Calculated properties

We ran rev-vdW-DF2 on SiFI* on Si-terminated C54-TiSi2(111) (remark: some starts fell apart, so it may be short-lived) and found that its d_min(Si–Ti), adsorbate Si to surface Ti is 2.48 Å, its shortest Si-Si bond length at the adsorbate/surface interface is 2.56 Å, its d_F–Si of the adsorbed species is 1.63 Å and its d_Si–I of the adsorbed species is 2.51 Å.